Calculated properties

DFT-r2SCAN run on Y5Th3B20 in P1, No. 1, (01-1) surface plane finished: γ_surf = 1.89 J/m^2